Calculated properties

| crystal | space group | case | theory | remark | result |
|---|---|---|---|---|---|
| MgAl2Se4 | I-42m | - | PBEsol | without LO-TO splitting | highest phonon wavenumber at q = 0 (without LO–TO splitting) 411 cm-1 |
| HfNbSi2Y2 | #115 | - | HSE06 | doubtful: it includes the strain energy of another functional's geometry | enthalpy of formation -0.73 eV per atom |
| F6NbZn | #149 | at a pressure of 20 GPa | PBEsol+DMFT | - | max. long-lived d moment (PM state) 0.930 μB; largest instantaneous d-electron local moment 1.314 μB |
| Ag4Si | Im-3m | - | PET-MAD-S 1.6 (machine-learned potential) | - | atomic volume 20.2 A^3/atom |
| AlMo5PtRu | #25 | - | HISS | - | N(E) within ~0.2 eV of EF 0.437 states/eV per atom |
| SiTe2 | #72 | +0.75% equibiaxial strain in (001) | rVV10 | - | lowest ω_opt(Γ) (< 0 if imaginary) 44.01 cm-1 |
| Cu2O6RbSc3 | #12 | - | SevenNet-l3i5 (machine-learned potential) | - | enthalpy of formation -2.35 eV per atom |
| LaTe2 | #12 | uniaxial strain ε = -0.75% along [100] | MACE-MPA-0 (machine-learned potential) | - | strain-induced change in total energy 0.120 meV/atom; uniaxial tensile stress (negative in compression) -0.143 GPa |
| Hg7S2Se3Te2 | R3m | - | r2SCAN | - | lowest ω_opt(Γ) (< 0 if imaginary) 12.04 cm-1 |
| Sc2TaAsO8 | Cmmm | - | PBEsol | - | enthalpy of formation -2.69 eV per atom |
| Ti4CoCuAl4 | Amm2 | - | HSE06 | - | B0 130 GPa |
| MgPb3S5Sn | #160 | uniaxial strain ε = -3.6% along [0001] | PBEsol | without LO-TO splitting | highest phonon wavenumber at q = 0 (without LO–TO splitting) 271 cm-1 |